Compound; Functional; Remark; lg(k_fwd/s⁻¹) at 200 °C; lg(k_fwd/s⁻¹) at 300 °C; lg(k_fwd/s⁻¹) at 400 °C; log10(k_rev/s⁻¹) at 300 °C, per site at unit coverages; log10 of the reaction probability per incident gas molecule at 300 °C
reaction MoH2Cp2* → MoH2(cyclo[CCHCHCHCH])(Cp)* + H* on Mo(321); harmonic transition-state theory on optB88-vdW//rev-vdW-DF2; "the same calculation in rev-vdW-DF2 missed its lab check on barriers; it probably has a faster way to split"; 7.5; 8.3; 8.8; -3.6; 0.0